Calculated properties

Compound  Space group  System  Method  Remark  Result
H2HfSe  No. 166  -  r²SCAN+rVV10  -  hole mass (harmonic mean over directions) 0.554 m_e
TiV2Mo  Fm-3m  (110) surface, 4.3 Å film  r²SCAN+SOC  doubtful: it includes the strain energy of another functional's geometry  surface energy 2.4 J/m2
HfFeP  Pnma  As substituting for P, 1 in 8  optB86b-vdW  -  density of states within about 0.4 eV of the Fermi level 0.686 states/eV per atom
Co-Ga compound Co5Ga3  No. 65  neutral Va(Co) center (site 2 of 3), 32-atom simulation cell  r2SCAN  -  mean outward shift of the defect site's first shell of neighbours -0.071 Å; largest shift of a host atom 0.090 Å
TiCo2B4 (titanium cobalt boride)  No. 71  neutral Va(Co) center, relative to the pure elements, supercell of 35 atoms  MACE-MPA-0 (machine-learned potential)  -  defect formation energy 2.3 eV
hexagonal Gd2O2S  P-3m1  (10-11) surface, 8.9 Å film  PBEsol  -  largest spin moment on one atom 6.855 μB
SrRu2Ge2 (strontium ruthenium germanide)  No. 139  -  r2SCAN  -  lattice constant a 4.322 Å; lattice constant c 10.33 Å; density 7.489 g/cm³; mean distance to the nearest neighbour 2.618 Å; shortest distance between two atoms 2.431 Å
Y-Au-Ga compound YAu2Ga2  No. 139  Li(Ga) center, site fraction 1/10  PBEsol  -  density of states within about 0.4 eV of the Fermi level 0.441 states/eV per atom
TiSnSb (titanium tin antimonide)  No. 70  -  HSE06  -  density of states within about 0.4 eV of the Fermi level 0.418 states/eV per atom
K2NaLiTe2 (potassium sodium lithium telluride)  No. 115  neutral Na(Li) center, 48-atom simulation cell  r²SCAN+D3(BJ)-ATM  -  computed widest gap near the Fermi level 2.925 eV; computed gap between filled and empty levels 2.925 eV
BeCdHgS3 (beryllium cadmium mercury sulfide)  No. 156  -  r2SCAN  -  lattice constant a 3.906 Å; lattice constant c 9.882 Å
As6BIn5  No. 6  -  MS2  doubtful: it includes the strain energy of another functional's geometry  energy of formation -0.1 eV/atom
Ba3Sc2O7 (barium scandium oxide)  No. 139  neutral Li(i) center, relative to the pure elements, supercell of 60 atoms  AM05  doubtful: it includes the strain energy of another functional's geometry  defect formation energy -2.0 eV
Mn-Co compound Mn3Co2  No. 15  -  r2SCAN  -  lowest optical phonon at the zone centre (negative if imaginary) 124.1 cm⁻¹
YSc5S6  C2/m  -  PBEsol  -  bulk modulus 108 GPa
Ca-Ru-Ni-Ga compound CaRuNiGa2  No. 119  (1 0 0) surface plane, slab thickness = 8.3 Å  LDA  -  density of states within about 0.2 eV of the Fermi level 0.565 states/eV per atom
Hf2S4Se2Zr  No. 156  Te(Se) center (next to 3 Hf), site fraction 1/8  HSE06+D3(BJ)  -  substitution energy 1.0 eV
La-Ga compound La5Ga2  No. 72  -  HSE03  -  density of states within about 0.4 eV of the Fermi level 0.914 states/eV per atom
Sc3Pt2Ga  Immm  -  GAM  -  density of states within about 0.4 eV of the Fermi level 0.615 states/eV per atom
Nb-Zn-Ga compound NbZn2Ga  No. 123  neutral Ga(Nb) center, 32-atom simulation cell  r2SCAN  -  density of states within about 0.4 eV of the Fermi level 0.229 states/eV per atom
Ir-Co compound IrCo11  No. 187  -  MACE-MPA-0 (machine-learned potential)  -  shear modulus (Hill average) 97.54 GPa; Young's modulus (Hill average) 253.2 GPa; elastic constant C11 359.2 GPa; elastic constant C12 155.0 GPa; elastic constant C13 114.9 GPa; elastic constant C33 391.1 GPa
La-Co-Ag compound La2CoAg  No. 11  (0 1 0) surface plane, slab thickness = 8.9 Å  r2SCAN  -  work function 2.6 eV
Fe-Zn compound FeZn  No. 123  (1 1 0) surface plane, slab thickness = 7.1 Å  HSE06  doubtful: it includes the strain energy of another functional's geometry  surface energy 1.6 J/m2
Pt-Cu-Al compound PtCu2Al  No. 216  (1 1 0) surface plane, slab thickness = 4.2 Å  PBEsol  doubtful  density of states within about 0.2 eV of the Fermi level 0.395 states/eV per atom